Computed values

the reaction Al(CH3)* → Al* + CH3* on Al-terminated θ-CuAl2(001) / rev-vdW-DF2 / breaking Al-C bond distance at the TS: 2.38 Å / absolute value of the transition-state imaginary frequency, frozen slab: 45 cm^-1 / Bader charge on the adsorbate in the transition state (net): -0.35 e / ZPVE correction to the forward barrier height: -0.03 eV
the reaction AlH(CH3)Cl* → AlHCl* + CH3* on Al/Rh-terminated RhAl(110) / rev-vdW-DF2 / breaking Al-C bond distance at the TS: 2.62 Å / absolute value of the transition-state imaginary frequency, frozen slab: 166 cm^-1 / Bader charge on the adsorbate in the transition state (net): 0.16 e / ZPVE correction to the forward barrier height: -0.04 eV
reaction Al(CH3)(Cp)* → Al(CH3)* + (Cp)* on Al/Ni-terminated NiAl(110) / rev-vdW-DF2 (remark: the saddle is mainly another motion than the bond's breaking) / breaking Al-C bond distance at the TS: 3.07 Å / absolute value of the transition-state imaginary frequency, frozen slab: 40 cm^-1 / Bader charge on the adsorbate in the transition state (net): 0.19 e / ZPVE correction to the forward barrier height: -0.02 eV